Relaxed structures from a DFT study of Mg at the Σ5 (310)[001] symmetric tilt grain boundary in bcc W

They can include metastable forms and reference structures, such as a clean host or a free molecule. Learned potentials proposed many of the starting structures, and made any amorphous part.

A periodic cell (MgW129), relaxed in r2SCAN with the first 15 atoms held:
130
Lattice="7.9225 5.0106 0 -7.9225 5.0106 0 0 0 26.6772" pbc="T T T"
W -6.338 4.475 0
W -3.169 4.475 0
W 0 4.475 0
W 3.169 4.476 0
W 6.338 4.475 0
W 0.373 1.506 1.23
W -4.381 6.518 1.23
W -1.212 6.517 1.23
W 1.957 6.517 1.23
W 5.126 6.517 1.23
W -0.372 1.506 25.447
W -5.125 6.518 25.447
W -1.957 6.517 25.447
W 1.212 6.517 25.447
W 4.381 6.517 25.447
W -4.455 3.512 2.147
W -1.286 3.512 2.146
W 1.883 3.512 2.149
W 5.052 3.511 2.146
W 0.299 8.523 2.151
W -6.032 5.496 3.161
W -2.863 5.498 3.166
W 0.306 5.496 3.161
W 3.475 5.497 3.164
W 6.643 5.497 3.163
W -2.864 2.507 4.175
W 0.305 2.508 4.177
W 3.475 2.506 4.174
W -1.278 7.517 4.175
W 1.891 7.519 4.176
W -4.451 4.504 5.163
W -1.282 4.503 5.161
W 1.886 4.507 5.167
W 5.056 4.503 5.163
W 0.303 9.515 5.168
W -1.28 1.495 6.162
W 1.889 1.495 6.156
W -2.865 6.507 6.172
W 0.303 6.504 6.157
W 3.474 6.505 6.162
W -2.864 3.5 7.172
W 0.306 3.498 7.178
W 3.477 3.494 7.167
W -1.281 8.508 7.168
W 1.887 8.509 7.177
W 0.3 0.491 8.171
W -4.454 5.501 8.165
W -1.285 5.502 8.162
W 1.887 5.498 8.173
W 5.056 5.503 8.166
W -1.281 2.494 9.162
W 1.886 2.482 9.156
W -2.863 7.512 9.199
W 0.309 7.493 9.156
W 3.476 7.505 9.163
W 3.447 4.52 10.138
W -6.039 4.508 10.177
W -2.869 4.5 10.174
W 0.29 4.513 10.178
W 6.652 4.518 10.155
W 0.288 1.49 11.191
W -4.483 6.473 11.176
W -1.28 6.464 11.17
W 1.882 6.5 11.19
W 5.042 6.468 11.192
W -4.393 3.487 12.105
W -1.223 3.477 12.109
W 1.961 3.501 12.095
Mg 5.101 3.489 12.124
W 0.352 8.501 12.097
W -6.346 5.532 13.343
W -3.175 5.519 13.319
W -0.015 5.539 13.342
W 3.169 5.559 13.359
W 6.328 5.617 13.402
W -5.119 3.506 14.569
W -1.952 3.508 14.575
W 1.198 3.498 14.559
W 4.38 3.509 14.631
W -0.371 8.53 14.567
W -0.302 1.504 15.498
W -5.055 6.516 15.474
W -1.884 6.512 15.479
W 1.285 6.512 15.483
W 4.46 6.524 15.501
W -6.641 4.525 16.501
W -3.475 4.531 16.506
W -0.3 4.531 16.502
W 2.873 4.521 16.495
W 6.031 4.522 16.51
W -1.891 2.506 17.522
W 1.281 2.505 17.519
W -3.474 7.511 17.525
W -0.308 7.513 17.516
W 2.861 7.51 17.516
W -0.305 0.504 18.507
W -5.059 5.515 18.503
W -1.893 5.516 18.506
W 1.275 5.518 18.508
W 4.449 5.516 18.51
W -3.476 3.513 19.504
W -0.306 3.513 19.503
W 2.863 3.513 19.499
W -1.891 8.521 19.504
W 1.277 8.523 19.503
W -1.89 1.505 20.518
W 1.278 1.504 20.517
W -3.475 6.514 20.519
W -0.306 6.515 20.515
W 2.862 6.516 20.518
W -5.059 4.513 21.512
W -1.89 4.512 21.513
W 1.28 4.512 21.514
W 4.448 4.512 21.514
W -0.305 9.523 21.514
W -3.478 2.513 22.503
W -0.308 2.514 22.503
W 2.861 2.514 22.503
W -1.894 7.524 22.503
W 1.275 7.524 22.502
W -6.644 5.502 23.514
W -3.475 5.501 23.514
W -0.307 5.502 23.514
W 2.862 5.502 23.515
W 6.032 5.502 23.515
W -5.054 3.515 24.531
W -1.885 3.515 24.53
W 1.285 3.514 24.531
W 4.454 3.515 24.53
W -0.3 8.525 24.531

A periodic cell (MgW129), relaxed in r2SCAN with the first 15 atoms held:
130
Lattice="7.9225 5.0106 0 -7.9225 5.0106 0 0 0 26.6772" pbc="T T T"
W -6.338 4.475 0
W -3.169 4.475 0
W 0 4.475 0
W 3.169 4.476 0
W 6.338 4.475 0
W 0.373 1.506 1.23
W -4.381 6.518 1.23
W -1.212 6.517 1.23
W 1.957 6.517 1.23
W 5.126 6.517 1.23
W -0.372 1.506 25.447
W -5.125 6.518 25.447
W -1.957 6.517 25.447
W 1.212 6.517 25.447
W 4.381 6.517 25.447
W -4.456 3.512 2.146
W -1.287 3.513 2.146
W 1.882 3.513 2.147
W 5.051 3.513 2.146
W 0.298 8.524 2.147
W -6.033 5.498 3.163
W -2.864 5.499 3.161
W 0.305 5.498 3.164
W 3.474 5.498 3.162
W 6.643 5.499 3.162
W -2.864 2.51 4.174
W 0.305 2.509 4.173
W 3.474 2.51 4.175
W -1.279 7.521 4.174
W 1.89 7.521 4.174
W -4.451 4.506 5.16
W -1.282 4.507 5.162
W 1.887 4.509 5.163
W 5.056 4.509 5.162
W 0.302 9.519 5.164
W -1.279 1.497 6.159
W 1.889 1.501 6.159
W -2.864 6.51 6.155
W 0.305 6.511 6.161
W 3.474 6.508 6.159
W -2.865 3.505 7.175
W 0.305 3.505 7.169
W 3.475 3.505 7.172
W -1.28 8.516 7.174
W 1.889 8.515 7.171
W 0.303 0.496 8.172
W -4.45 5.502 8.156
W -1.284 5.502 8.162
W 1.886 5.506 8.172
W 5.054 5.51 8.169
W -2.865 7.507 9.146
W -1.276 2.493 9.155
W 1.889 2.495 9.159
W 0.304 7.505 9.163
W 3.471 7.505 9.156
W -6.042 4.515 10.168
W -2.865 4.517 10.18
W 0.309 4.506 10.172
W 3.473 4.521 10.172
W 6.633 4.524 10.17
W -4.467 6.511 11.125
W 0.283 1.49 11.198
W -1.272 6.498 11.159
W 1.886 6.494 11.193
W 5.044 6.501 11.196
W -4.424 3.471 12.078
W -1.21 3.491 12.116
W 1.974 3.483 12.114
W 5.131 3.491 12.1
W 0.356 8.506 12.106
W -6.332 5.508 13.323
W 3.165 5.53 13.342
W 6.339 5.531 13.335
Mg -3.172 5.627 13.338
W -0.01 5.508 13.353
W -5.13 3.492 14.56
W -1.918 3.472 14.598
W 1.225 3.496 14.571
W 4.373 3.49 14.577
W -0.392 8.492 14.563
W -0.306 1.484 15.484
W -5.071 6.498 15.518
W 1.297 6.502 15.478
W 4.459 6.502 15.479
W -1.875 6.513 15.552
W -6.65 4.508 16.505
W -3.476 4.518 16.498
W -0.299 4.515 16.508
W 2.871 4.525 16.507
W 6.031 4.523 16.505
W -1.888 2.496 17.521
W 1.281 2.497 17.514
W -3.473 7.508 17.531
W -0.305 7.506 17.518
W 2.86 7.505 17.522
W -0.304 0.495 18.505
W -5.057 5.502 18.515
W -1.891 5.502 18.52
W 1.279 5.507 18.505
W 4.449 5.51 18.507
W -3.474 3.506 19.502
W -0.306 3.505 19.506
W 2.863 3.505 19.503
W -1.892 8.516 19.506
W 1.278 8.517 19.508
W -1.89 1.498 20.518
W 1.278 1.501 20.516
W -3.475 6.509 20.522
W -0.306 6.511 20.517
W 2.863 6.508 20.518
W -5.058 4.506 21.515
W -1.889 4.506 21.516
W 1.28 4.509 21.513
W 4.448 4.509 21.515
W -0.305 9.52 21.514
W -3.477 2.51 22.503
W -0.309 2.509 22.504
W 2.861 2.51 22.503
W -1.892 7.52 22.503
W 1.276 7.519 22.504
W -6.643 5.498 23.514
W -3.475 5.499 23.517
W -0.306 5.498 23.515
W 2.863 5.499 23.515
W 6.032 5.498 23.515
W -5.053 3.513 24.532
W -1.885 3.512 24.532
W 1.284 3.513 24.53
W 4.453 3.513 24.532
W -0.301 8.523 24.53

A periodic cell (MgW129), relaxed in r2SCAN with the first 15 atoms held:
130
Lattice="7.9225 5.0106 0 -7.9225 5.0106 0 0 0 26.6772" pbc="T T T"
W -6.338 4.475 0
W -3.169 4.475 0
W 0 4.475 0
W 3.169 4.476 0
W 6.338 4.475 0
W 0.373 1.506 1.23
W -4.381 6.518 1.23
W -1.212 6.517 1.23
W 1.957 6.517 1.23
W 5.126 6.517 1.23
W -0.372 1.506 25.447
W -5.125 6.518 25.447
W -1.957 6.517 25.447
W 1.212 6.517 25.447
W 4.381 6.517 25.447
W -4.454 3.512 2.146
W -1.285 3.512 2.149
W 1.885 3.512 2.146
W 5.053 3.513 2.148
W 0.3 8.523 2.148
W -6.031 5.5 3.164
W -2.863 5.497 3.161
W 0.309 5.498 3.161
W 3.478 5.5 3.163
W 6.645 5.497 3.163
W -2.862 2.508 4.174
W 0.307 2.509 4.174
W 3.475 2.511 4.179
W -1.277 7.519 4.175
W 1.891 7.522 4.178
W -4.448 4.507 5.162
W -1.279 4.509 5.17
W 1.888 4.507 5.16
W 5.059 4.507 5.166
W 0.305 9.518 5.167
W -1.276 1.498 6.159
W 1.893 1.498 6.164
W -2.861 6.508 6.154
W 0.308 6.507 6.152
W 3.476 6.507 6.164
W -2.859 3.503 7.164
W 0.31 3.504 7.166
W 3.475 3.504 7.176
W -1.277 8.517 7.172
W 1.893 8.514 7.175
W 0.302 0.502 8.174
W -4.454 5.503 8.167
W -1.28 5.517 8.195
W 1.892 5.502 8.165
W 5.061 5.513 8.171
W -2.886 7.52 9.141
W 0.334 7.517 9.139
W -1.274 2.482 9.16
W 1.889 2.494 9.165
W 3.488 7.507 9.162
W -2.882 4.482 10.146
W -6.037 4.526 10.178
W 0.328 4.489 10.156
W 3.476 4.526 10.179
W 6.65 4.486 10.186
W 0.302 1.5 11.199
W -4.417 6.513 11.199
Mg -1.297 6.476 11.204
W 1.848 6.504 11.186
W 5.048 6.497 11.189
W -4.38 3.494 12.101
W -1.226 3.527 12.09
W 1.954 3.506 12.11
W 5.108 3.543 12.138
W 0.422 8.55 12.126
W 3.186 5.554 13.329
W 6.33 5.562 13.342
W -6.356 5.549 13.365
W -3.241 5.495 13.402
W 0.029 5.536 13.409
W -5.132 3.491 14.567
W -1.952 3.483 14.572
W 1.205 3.509 14.567
W 4.362 3.503 14.566
W -0.383 8.517 14.562
W -0.302 1.491 15.497
W -5.056 6.499 15.499
W -1.885 6.502 15.469
W 1.284 6.499 15.492
W 4.45 6.5 15.496
W -6.647 4.513 16.505
W -3.476 4.512 16.506
W -0.314 4.517 16.51
W 2.858 4.516 16.509
W 6.027 4.514 16.505
W -1.895 2.493 17.521
W 1.274 2.494 17.519
W -3.477 7.501 17.514
W -0.311 7.506 17.512
W 2.859 7.506 17.52
W -0.31 0.494 18.509
W -5.062 5.506 18.509
W -1.893 5.507 18.503
W 1.276 5.507 18.506
W 4.446 5.505 18.509
W -3.478 3.504 19.504
W -0.309 3.505 19.505
W 2.86 3.505 19.504
W -1.894 8.514 19.502
W 1.275 8.515 19.503
W -1.894 1.497 20.518
W 1.274 1.498 20.517
W -3.479 6.508 20.516
W -0.309 6.509 20.516
W 2.86 6.509 20.518
W -5.061 4.507 21.514
W -1.892 4.508 21.512
W 1.277 4.507 21.513
W 4.446 4.506 21.513
W -0.308 9.518 21.514
W -3.48 2.509 22.502
W -0.311 2.509 22.503
W 2.859 2.508 22.502
W -1.895 7.519 22.502
W 1.274 7.519 22.502
W -6.645 5.499 23.515
W -3.476 5.498 23.515
W -0.307 5.498 23.515
W 2.861 5.498 23.515
W 6.03 5.499 23.515
W -5.054 3.512 24.531
W -1.886 3.513 24.532
W 1.283 3.513 24.531
W 4.452 3.512 24.531
W -0.301 8.523 24.53

A periodic cell (MgW129), relaxed in r2SCAN with the first 15 atoms held:
130
Lattice="7.9225 5.0106 0 -7.9225 5.0106 0 0 0 26.6772" pbc="T T T"
W -6.338 4.475 0
W -3.169 4.475 0
W 0 4.475 0
W 3.169 4.476 0
W 6.338 4.475 0
W 0.373 1.506 1.23
W -4.381 6.518 1.23
W -1.212 6.517 1.23
W 1.957 6.517 1.23
W 5.126 6.517 1.23
W -0.372 1.506 25.447
W -5.125 6.518 25.447
W -1.957 6.517 25.447
W 1.212 6.517 25.447
W 4.381 6.517 25.447
W -4.455 3.514 2.15
W -1.286 3.513 2.147
W 1.882 3.516 2.15
W 5.051 3.512 2.146
W 0.298 8.523 2.146
W -6.032 5.501 3.167
W -2.863 5.497 3.163
W 0.306 5.497 3.162
W 3.476 5.5 3.168
W 6.644 5.499 3.164
W -2.862 2.509 4.178
W 0.306 2.51 4.178
W 3.478 2.509 4.173
W -1.277 7.522 4.181
W 1.89 7.52 4.173
W -4.451 4.506 5.17
W -1.281 4.508 5.166
W 1.89 4.506 5.17
W 5.059 4.505 5.157
W 0.302 9.515 5.158
W -1.279 1.501 6.158
W 1.891 1.498 6.165
W -2.865 6.51 6.156
W 0.307 6.508 6.154
W 3.475 6.509 6.164
W -2.862 3.514 7.174
W 0.305 3.514 7.177
W 3.472 3.5 7.172
W -1.278 8.52 7.201
W 1.895 8.511 7.171
W 0.329 0.516 8.136
W 5.037 5.522 8.147
W -4.444 5.508 8.175
W -1.281 5.497 8.172
W 1.882 5.509 8.174
W 0.332 7.476 9.145
W -1.28 2.463 9.181
W 1.886 2.499 9.165
W -2.886 7.48 9.153
W 3.482 7.509 9.167
W -6.073 4.518 10.178
W -2.872 4.515 10.177
W 0.306 4.517 10.176
W 3.503 4.517 10.173
Mg 6.657 4.524 10.159
W 0.317 1.527 11.226
W -4.453 6.5 11.193
W -1.281 6.523 11.169
W 1.881 6.491 11.191
W 5.026 6.523 11.229
W -4.391 3.501 12.109
W -1.225 3.515 12.108
W 1.956 3.498 12.105
W 5.103 3.465 12.127
W 0.405 8.476 12.151
W -6.332 5.523 13.346
W -3.173 5.539 13.336
W -0.004 5.548 13.341
W 3.166 5.546 13.34
W 6.341 5.514 13.322
W -5.126 3.49 14.576
W -1.961 3.493 14.57
W 1.213 3.496 14.562
W 4.384 3.487 14.559
W -0.366 8.498 14.584
W -0.3 1.485 15.475
W -5.055 6.495 15.488
W -1.886 6.497 15.489
W 1.285 6.497 15.49
W 4.455 6.491 15.487
W -6.643 4.514 16.508
W -3.474 4.511 16.504
W -0.306 4.509 16.5
W 2.863 4.512 16.504
W 6.031 4.513 16.507
W -1.891 2.489 17.515
W 1.275 2.49 17.514
W -3.477 7.501 17.515
W -0.307 7.5 17.518
W 2.863 7.501 17.518
W -0.306 0.492 18.504
W -5.059 5.502 18.506
W -1.89 5.502 18.505
W 1.278 5.501 18.503
W 4.448 5.502 18.504
W -3.475 3.501 19.501
W -0.308 3.501 19.501
W 2.862 3.501 19.502
W -1.892 8.512 19.501
W 1.278 8.511 19.503
W -1.892 1.495 20.516
W 1.277 1.496 20.515
W -3.476 6.506 20.515
W -0.308 6.505 20.516
W 2.861 6.505 20.516
W -5.06 4.505 21.513
W -1.891 4.505 21.513
W 1.278 4.505 21.511
W 4.448 4.505 21.512
W -0.306 9.516 21.512
W -3.478 2.507 22.501
W -0.309 2.507 22.501
W 2.86 2.507 22.502
W -1.894 7.518 22.501
W 1.275 7.517 22.501
W -6.644 5.497 23.514
W -3.476 5.498 23.514
W -0.307 5.497 23.514
W 2.862 5.497 23.514
W 6.032 5.498 23.514
W -5.054 3.512 24.53
W -1.886 3.512 24.53
W 1.283 3.512 24.529
W 4.452 3.512 24.53
W -0.301 8.523 24.53

A slab (MgW129), relaxed in r2SCAN with the first 15 atoms held:
130
Lattice="7.9225 5.0106 0 -7.9225 5.0106 0 0 0 37.97" pbc="T T F"
W -0.352 1.51 18.25
W -5.105 6.521 18.25
W -1.937 6.521 18.25
W 1.232 6.521 18.25
W 4.401 6.521 18.25
W -6.332 4.482 19.484
W -3.163 4.482 19.484
W 0.006 4.482 19.484
W 3.174 4.482 19.484
W 6.343 4.482 19.484
W 0.369 1.511 20.71
W -4.384 6.522 20.71
W -1.216 6.522 20.71
W 1.953 6.522 20.71
W 5.122 6.522 20.71
W -6.628 5.44 6.497
W -3.459 5.44 6.497
W -0.29 5.44 6.497
W 2.879 5.44 6.497
W 6.048 5.44 6.497
W -5.046 3.555 7.31
W -1.877 3.555 7.31
W 1.292 3.555 7.31
W 4.461 3.555 7.31
W -0.293 8.566 7.31
W -0.291 1.514 8.282
W -5.044 6.525 8.282
W -1.876 6.525 8.282
W 1.293 6.525 8.282
W 4.462 6.525 8.282
W -6.627 4.503 9.322
W -3.458 4.503 9.322
W -0.289 4.503 9.322
W 2.88 4.503 9.322
W 6.049 4.503 9.322
W -1.874 2.494 10.307
W 1.295 2.494 10.307
W -3.458 7.505 10.307
W -0.289 7.505 10.307
W 2.88 7.505 10.307
W -0.293 0.501 11.31
W -5.046 5.511 11.31
W -1.877 5.511 11.31
W 1.292 5.511 11.31
W 4.461 5.511 11.31
W -3.464 3.511 12.311
W -0.295 3.511 12.311
W 2.874 3.511 12.311
W -1.88 8.522 12.311
W 1.289 8.522 12.311
W -1.874 1.506 13.316
W 1.295 1.506 13.317
W -3.458 6.516 13.317
W -0.289 6.516 13.317
W 2.88 6.516 13.317
W -5.042 4.515 14.317
W -1.873 4.515 14.317
W 1.296 4.515 14.317
W 4.465 4.515 14.317
W -0.288 9.526 14.317
W -3.462 2.517 15.304
W -0.293 2.517 15.304
W 2.876 2.517 15.304
W -1.877 7.528 15.304
W 1.292 7.528 15.304
W -6.629 5.505 16.316
W -3.46 5.505 16.317
W -0.291 5.505 16.317
W 2.877 5.504 16.317
W 6.047 5.505 16.316
W -5.04 3.518 17.336
W -1.871 3.518 17.336
W 1.299 3.517 17.337
W 4.468 3.518 17.337
W -0.286 8.529 17.337
W -4.456 3.519 21.63
W -1.287 3.519 21.629
W 1.883 3.519 21.632
W 5.051 3.518 21.63
W 0.298 8.53 21.633
W -6.035 5.505 22.647
W 0.302 5.504 22.647
W 6.641 5.505 22.65
W -2.867 5.506 22.653
W 3.471 5.505 22.65
W -2.866 2.516 23.658
W 0.302 2.517 23.66
W 3.471 2.515 23.66
W -1.281 7.526 23.66
W 1.889 7.527 23.659
W -4.452 4.51 24.645
W -1.285 4.51 24.645
W 5.054 4.513 24.649
W 1.884 4.515 24.652
W 0.301 9.525 24.652
W -1.286 1.505 25.648
W 1.884 1.505 25.641
W 0.299 6.515 25.641
W 3.47 6.515 25.649
W -2.869 6.516 25.659
W -2.864 3.509 26.655
W 0.308 3.508 26.659
W 3.478 3.505 26.655
W -1.286 8.517 26.655
W 1.885 8.519 26.658
W -4.451 5.505 27.641
W -1.279 5.504 27.64
W 0.298 0.487 27.655
W 1.895 5.498 27.655
W 5.058 5.498 27.658
W -1.284 2.505 28.638
W 1.891 2.486 28.636
W 0.299 7.496 28.635
W 3.473 7.515 28.639
W -2.867 7.52 28.689
W -6.045 4.522 29.682
W -2.868 4.528 29.695
W 0.306 4.522 29.685
W 3.463 4.524 29.673
W 6.642 4.524 29.673
W 0.276 1.551 30.645
W -4.511 6.528 30.599
W -1.228 6.535 30.596
W 1.908 6.564 30.646
W 5.053 6.559 30.648
W -4.439 3.428 31.467
W -1.292 3.426 31.467
W 1.884 3.453 31.458
W 0.306 8.468 31.457
Mg 5.05 3.587 31.883

A slab (MgW130), relaxed in r2SCAN with the first 15 atoms held:
131
Lattice="7.9225 5.0106 0 -7.9225 5.0106 0 0 0 37.97" pbc="T T F"
W -0.352 1.51 18.25
W -5.105 6.521 18.25
W -1.937 6.521 18.25
W 1.232 6.521 18.25
W 4.401 6.521 18.25
W -6.332 4.482 19.484
W -3.163 4.482 19.484
W 0.006 4.482 19.484
W 3.174 4.482 19.484
W 6.343 4.482 19.484
W 0.369 1.511 20.71
W -4.384 6.522 20.71
W -1.216 6.522 20.71
W 1.953 6.522 20.71
W 5.122 6.522 20.71
Mg -0.292 2.575 5.156
W -3.504 5.443 6.5
W -0.292 5.4 6.497
W 2.924 5.443 6.5
W -6.622 5.46 6.469
W 6.041 5.459 6.469
W -5.047 3.54 7.322
W -1.908 3.542 7.302
W 1.321 3.544 7.301
W 4.461 3.538 7.322
W -0.292 8.567 7.301
W -0.291 1.503 8.28
W -5.047 6.521 8.297
W -1.879 6.523 8.276
W 1.296 6.523 8.275
W 4.463 6.521 8.296
W -6.628 4.498 9.318
W -3.46 4.502 9.332
W -0.29 4.502 9.322
W 2.88 4.502 9.332
W 6.048 4.497 9.319
W -1.873 2.498 10.308
W 1.294 2.499 10.308
W -3.454 7.505 10.312
W -0.289 7.502 10.303
W 2.875 7.505 10.312
W -0.293 0.5 11.307
W -5.047 5.512 11.311
W -1.876 5.511 11.308
W 1.29 5.511 11.308
W 4.461 5.512 11.31
W -3.464 3.51 12.315
W -0.296 3.51 12.312
W 2.873 3.511 12.315
W -1.88 8.521 12.31
W 1.289 8.521 12.31
W -1.873 1.503 13.317
W 1.294 1.503 13.317
W -3.459 6.515 13.318
W -0.29 6.516 13.317
W 2.88 6.516 13.318
W -5.042 4.514 14.318
W -1.873 4.513 14.316
W 1.295 4.513 14.316
W 4.465 4.514 14.317
W -0.288 9.525 14.317
W -3.462 2.515 15.305
W -0.293 2.516 15.305
W 2.876 2.515 15.305
W -1.877 7.526 15.305
W 1.291 7.526 15.305
W -6.63 5.504 16.317
W -3.46 5.504 16.317
W -0.291 5.504 16.317
W 2.877 5.504 16.317
W 6.046 5.504 16.317
W -5.04 3.517 17.337
W -1.871 3.518 17.337
W 1.298 3.518 17.337
W 4.467 3.517 17.336
W -0.286 8.528 17.337
W -4.455 3.518 21.631
W -1.286 3.518 21.631
W 1.883 3.518 21.631
W 5.052 3.518 21.631
W 0.298 8.529 21.631
W -6.036 5.505 22.649
W -2.866 5.505 22.65
W 0.303 5.505 22.65
W 3.472 5.505 22.649
W 6.64 5.505 22.649
W -2.865 2.515 23.659
W 0.304 2.515 23.659
W 3.473 2.515 23.659
W -1.281 7.526 23.659
W 1.888 7.526 23.659
W -4.453 4.511 24.65
W -1.284 4.511 24.65
W 1.885 4.511 24.65
W 5.054 4.511 24.65
W 0.301 9.522 24.65
W -1.284 1.503 25.647
W 1.885 1.503 25.647
W -2.869 6.514 25.647
W 0.3 6.514 25.647
W 3.469 6.514 25.647
W -2.865 3.505 26.656
W 0.304 3.505 26.656
W 3.473 3.505 26.656
W -1.28 8.516 26.656
W 1.889 8.516 26.655
W 0.305 0.488 27.657
W -4.449 5.498 27.657
W -1.28 5.498 27.657
W 1.889 5.498 27.657
W 5.058 5.498 27.657
W -1.281 2.495 28.641
W 1.888 2.495 28.641
W -2.865 7.506 28.641
W 0.304 7.506 28.641
W 3.473 7.506 28.641
W -6.038 4.517 29.682
W -2.869 4.517 29.682
W 0.3 4.517 29.682
W 3.469 4.517 29.682
W 6.638 4.517 29.682
W 0.3 1.547 30.657
W -4.454 6.558 30.657
W -1.285 6.558 30.657
W 1.884 6.558 30.657
W 5.053 6.558 30.657
W -4.45 3.432 31.466
W -1.281 3.432 31.466
W 1.888 3.432 31.466
W 5.057 3.432 31.466
W 0.304 8.443 31.466

A slab (MgW129), relaxed in r2SCAN with the first 15 atoms held:
130
Lattice="7.9225 5.0106 0 -7.9225 5.0106 0 0 0 37.97" pbc="T T F"
W -0.352 1.51 18.25
W -5.105 6.521 18.25
W -1.937 6.521 18.25
W 1.232 6.521 18.25
W 4.401 6.521 18.25
W -6.332 4.482 19.484
W -3.163 4.482 19.484
W 0.006 4.482 19.484
W 3.174 4.482 19.484
W 6.343 4.482 19.484
W 0.369 1.511 20.71
W -4.384 6.522 20.71
W -1.216 6.522 20.71
W 1.953 6.522 20.71
W 5.122 6.522 20.71
Mg -1.876 7.586 5.157
W -6.583 5.444 6.5
W 2.834 5.444 6.5
W 6.047 5.402 6.497
W -3.465 5.461 6.47
W -0.284 5.462 6.469
W -5.046 3.539 7.322
W 1.291 3.541 7.322
W 4.43 3.544 7.301
W -1.877 3.558 7.301
W -0.263 8.556 7.301
W -0.288 1.514 8.275
W -5.043 6.522 8.296
W -1.876 6.515 8.279
W 1.291 6.522 8.297
W 4.459 6.524 8.276
W -6.627 4.504 9.332
W -3.459 4.499 9.319
W -0.29 4.499 9.318
W 2.878 4.503 9.331
W 6.048 4.504 9.322
W -1.874 2.492 10.303
W 1.291 2.496 10.312
W -3.458 7.51 10.308
W -0.291 7.51 10.308
W 2.884 7.506 10.312
W -0.294 0.501 11.308
W -5.045 5.513 11.31
W -1.877 5.511 11.307
W 1.291 5.513 11.311
W 4.462 5.512 11.308
W -3.464 3.511 12.31
W -0.295 3.511 12.31
W 2.874 3.511 12.315
W -1.88 8.521 12.312
W 1.288 8.522 12.315
W -1.874 1.506 13.317
W 1.295 1.506 13.318
W -3.458 6.514 13.317
W -0.29 6.514 13.317
W 2.879 6.516 13.318
W -5.041 4.514 14.317
W -1.873 4.515 14.317
W 1.296 4.515 14.318
W 4.465 4.514 14.316
W -0.289 9.525 14.316
W -3.462 2.516 15.305
W -0.293 2.516 15.305
W 2.876 2.516 15.305
W -1.877 7.527 15.304
W 1.291 7.526 15.305
W -6.629 5.504 16.316
W -3.46 5.504 16.317
W -0.292 5.504 16.318
W 2.877 5.504 16.317
W 6.047 5.504 16.316
W -5.04 3.517 17.336
W -1.871 3.517 17.336
W 1.298 3.517 17.337
W 4.468 3.518 17.337
W -0.286 8.528 17.337
W -4.454 3.519 21.63
W -1.286 3.519 21.63
W 1.884 3.519 21.633
W 5.053 3.518 21.63
W 0.299 8.53 21.634
W -6.035 5.505 22.648
W 0.303 5.504 22.648
W 3.472 5.505 22.65
W 6.641 5.505 22.649
W -2.866 5.506 22.652
W -2.865 2.514 23.66
W 0.302 2.516 23.659
W 3.471 2.514 23.66
W -1.279 7.525 23.66
W 1.891 7.526 23.658
W -4.453 4.509 24.645
W -1.284 4.508 24.645
W 5.054 4.511 24.649
W 1.884 4.515 24.653
W 0.302 9.525 24.653
W -1.287 1.503 25.647
W 1.883 1.505 25.642
W 0.302 6.515 25.643
W 3.473 6.513 25.648
W -2.868 6.513 25.659
W -2.864 3.507 26.658
W 0.306 3.507 26.656
W 3.481 3.501 26.651
W -1.286 8.512 26.651
W 1.889 8.518 26.655
W -4.445 5.507 27.629
W -1.283 5.506 27.628
W 0.295 0.483 27.659
W 1.9 5.494 27.66
W 5.059 5.489 27.666
W -1.288 2.501 28.633
W 1.889 2.483 28.637
W 0.302 7.493 28.637
W 3.479 7.511 28.633
W -2.867 7.519 28.693
W -6.048 4.52 29.684
W -2.867 4.537 29.702
W 0.312 4.52 29.687
W 3.472 4.503 29.679
W 6.635 4.503 29.679
W 0.252 1.54 30.641
W -4.566 6.556 30.564
W -1.17 6.561 30.561
W 1.934 6.552 30.641
W 5.055 6.559 30.634
W -4.401 3.411 31.474
W -1.328 3.41 31.474
W 1.826 3.487 31.459
W 0.368 8.5 31.458
